Q: What does r2SCAN+rVV10 give for B substituting for Ga in zinc-blende GaP (F-43m) (1 in 27)?
A: The calculated widest gap near the Fermi level is 1.677 eV and the calculated gap between filled and empty levels is 1.677 eV.
When undoped GaP (sphalerite, F-43m) is measured, the band gap is 2.24 eV (298 K).

Q: What does r²SCAN give for a N-for-S substitution in Cu₃AsS₄ (P4̄3m, #215) (1 in 16)?
A: The lattice constant a is 5.203 Å, the mean distance from the doped site to its 4 nearest neighbours is 1.930 Å and the change in volume per atom is -3.068 %.

Task: estimate the vdW-DF3-opt2 result for a neutral vacancy on the Sc sublattice (site 4 of 6) in Sc₆InAlN₈ (Cm, #8) (32-atom cell, from the pure elements) (remark: doubtful: it includes the strain energy of another functional's geometry).
Answer: defect formation energy 9.25 eV

Task: estimate the r2SCAN+SOC result for Zr₂ZnN (Cmcm, #63).
Answer: density of states within about 0.2 eV of the Fermi level 0.449 states/eV per atom

Q: What does PBEsol give for a Nb-for-U substitution in UPt₂Si₂ (Fmmm, #69) (1 in 6)?
A: The lattice constant a is 5.518 Å, the lattice constant b is 5.809 Å, the lattice constant c is 10.20 Å, the mean distance from the doped site to its 16 nearest neighbours is 3.121 Å and the change in volume per atom is -0.946 %.

Q: What does PBEsol give for a neutral In-on-Sc antisite (site 2 of 2) in Y₂Sc₅InN₈ (P4/mmm, #123) (32-atom cell, from the pure elements)?
A: The defect formation energy is 4.59 eV.

Task: estimate the LDA result for a Ta-for-Cu substitution in chalcopyrite copper indium sulfide (1 in 8) (remark: doubtful: it includes the strain energy of another functional's geometry).
Answer: substitution energy 2.48 eV

Task: estimate the HSE06 result for neutral O at an interstitial site in Y₂ZrN₃ (I4/mmm, #139) (30-atom cell).
Answer: density of states within about 0.4 eV of the Fermi level 0.114 states/eV per atom

Task: estimate the r²SCAN result for GaAl₂P₂Sb (Cm, #8).
Answer: calculated widest gap near the Fermi level 1.127 eV and calculated gap between filled and empty levels 1.127 eV

Task: estimate the r²SCAN result for a neutral Cu vacancy in CuBi3O6 (P2/m) (40-atom cell).
Answer: mean outward shift of the defect site's first shell of neighbours 0.572 Å and largest shift of a host atom 0.588 Å

Q: What does PBEsol give for a (100) slab of BaSc₂As₂ (I4/mmm, #139) (8.8 Å film)?
A: The mean distance to the nearest neighbour is 2.781 Å, the distance between the film's outermost nuclei is 6.823 Å and the shortest distance between two atoms is 2.596 Å.

Task: estimate the r2SCAN+D3(BJ)-ATM result for a (112̄0) slab of BaAu₆Ge (R3̄m, #166) (10.2 Å film).
Answer: surface energy 0.96 J/m2

Task: estimate the PBEsol result for neutral H at an interstitial site in In₅Al₂N₂P₅ (Imm2, #44) (28-atom cell, from the pure elements).
Answer: defect formation energy 1.33 eV

Q: What does r²SCAN give for a (010) slab of Ga₃NP₂ (Imm2, #44) (16.4 Å film)?
A: The ionization energy is 5.50 eV.

Task: estimate the r²SCAN result for Li substituting for Ti (14-fold site) in Ti (P6/mmm) (5.56% Li).
Answer: density of states within about 0.4 eV of the Fermi level 1.024 states/eV per atom

Task: estimate the HSE12s+SOC result for the (111) surface of Te (Pm-3m) (10.9 Å film).
Answer: work function 5.58 eV
In the lab, Te (P3121) shows a work function of 4.7 eV (contact potential).